Q: What does r²SCAN+rVV10 with HSE06 band edges give for a film of cubic YH2 (111) on cubic SiGe (110) (remark: this method failed a lab check: a barrier's change between two metals on one substrate)?
A: The n-type SBH is 0.959 eV and the p-type SBH is 0.0495 eV.

Task: estimate the r²SCAN+rVV10 with HSE06 band edges result for a film of orthorhombic Ru4Si3 (001) on trigonal MgI2 (0001) (remark: this method failed a lab check: a barrier's change between two metals on one substrate).
Answer: n-type SBH 1.21 eV and p-type SBH 2.93 eV

Task: estimate the r²SCAN+rVV10 with HSE06 band edges result for a film of cubic FeCo (110) on orthorhombic SrSnO3 (001) (remark: this method failed a lab check: a barrier's change between two metals on one substrate).
Answer: n-type SBH 0.0338 eV and p-type SBH 3.54 eV

Task: estimate the r²SCAN+rVV10 with HSE06 band edges result for a film of trigonal NiTe2 (0001) on trirutile MgSb2O6 (001) (remark: this method failed a lab check: a barrier's change between two metals on one substrate).
Answer: n-type SBH 0.987 eV and p-type SBH 2.29 eV

Task: estimate the r²SCAN with hybrid band edges result for a-AlYO3 deposited on GaN (remark: a learned potential made the glass; this method failed a lab check: barrier for electrons).
Answer: E_c(AlYO3) - E_c(GaN) 1.88 eV

Q: What does r²SCAN+rVV10 with HSE06 band edges give for a film of cubic NiAl (110) on tetragonal SnO2 (110), coincidence cell 2 (remark: this method failed a lab check: a barrier's change between two metals on one substrate)?
A: The n-type SBH is -0.261 eV and the p-type SBH is 3.11 eV.

Q: What does r²SCAN+rVV10 with HSE06 band edges give for a film of rhombohedral Ti5Al2C3 (0001) on cubic SrO (100) (remark: this method failed a lab check: a barrier's change between two metals on one substrate)?
A: The n-type SBH is 1.19 eV and the p-type SBH is 3.58 eV.

Q: What does r²SCAN with HSE06 band edges give for CdZnTe2 (001) contacted by Sc (remark: this method failed a lab check: a barrier's change between two contacts on one III–V crystal; this method failed a lab check: a barrier's change between two nitrides or other such compounds on Si or Ge)?
A: The n-type SBH is 0.211 eV and the p-type SBH is 1.27 eV.